crystal; symmetry; case; method; remark; result
monoclinic selenium disulphide (SeS₂); C2; -; DFT-HSE06; -; calculated energy gap 2.23 eV
D024 HfPd₃; -; -; DFT-PBEsol; -; mean density of states in a window of roughly ±0.4 eV centred on EF 0.150 states/eV per atom
Ga2SeS; R3m; -; PBEsol+D3(BJ); doubtful: it includes the strain energy of another functional's geometry; heat of formation -0.60 eV/atom
hexagonal molybdenum mononitride (MoN); P6₃/mmc; Ti_Mo (site 1 of 2), sublattice concentration 1/16; DFT-PBEsol; -; "cell parameter a 2.828 Å; unit-cell edge length c 11.27 Å; ⟨dNN⟩ (dopant site, 6-fold coordination) 2.116 Å; atomic volume change ΔΩ/Ω0 -0.442 %"